First-principles data

formula & symmetry & system & method & remark & cleavage energy [J/m^2] \\
\hline
BiSbS3 & Cm, monoclinic & sheet, N = 2 layers & PET-OMAD-S+D3(BJ) (machine-learned potential) & - & 0.60 \\
Fe2PCl & P4mm, tetragonal & sheet, N = 2 layers & r2SCAN+rVV10 & doubtful & 0.48 \\